Simulation summary

| compound | symmetry | case | theory | result |
|---|---|---|---|---|
| BiAsS3 | Pna21 | (201) surface | r2SCAN meta-GGA | surface energy 0.3 J/m2 |
| C2HfZr | P4/mmm, tetragonal | dilute Pd impurity | r2SCAN meta-GGA | heat of solution of Pd on C's site 2.47 eV; heat of solution of Pd on C's site at saturation 3.36 eV; change of volume by one atom of Pd on C's site 15.1 Å³ |